Calculated properties

formula & system & theory & remark & desorption energy of the gaseous product [eV] \\
\hline
hydroxylated HfO$_2$ (monoclinic) ($\bar{1}$11), 2.3 terminal + 2.3 bridging OH/nm^2 & reaction O-H* + Hf(NMe2)4 → O-Hf(NMe2)3* + HNMe2 (first ligand exchange), A = 1.31 nm² per surface cell & rev-vdW-DF2//r2SCAN+rVV10 & not checked against measurements; includes a rearrangement after desorption & -0.24 \\
α-cristobalite SiO$_2$ cut along the (101) plane and hydroxylated to 4.9 Q³ Si–OH groups per nm² & etch step (*CH2)(*O)2SiF + HF(g) + NH3(g) → (*CH2)(*O)SiF2 + *OH + NH3(g) (HF breaking the Si-O back bond, with NH3 as the proton's relay; CH2 in place of one of the site's O neighbours), simulation cell of 1.63 nm² & RPBE//r2SCAN+rVV10 & not checked against measurements; a better way to the gas may need less & 0.16 \\
H-terminated Si(100)-(2×1), one H per surface dimer atom & reaction Mo(C6H6)2 → Mo(C6H6)* + C6H6, A = 1.18 nm² per cell & r2SCAN+rVV10 & not checked against measurements; other bonds change too & 0.38 \\
Cl-covered Si(001)-2×1 & reaction PH3(g) + Cl* → PH2* + HCl(g) (exchange with a surface group; the two bonds swap partners) at a surface Ge atom next to Ge, 2.36 nm² cell & r2SCAN+rVV10 & not checked against measurements; includes a rearrangement after desorption & -0.25 \\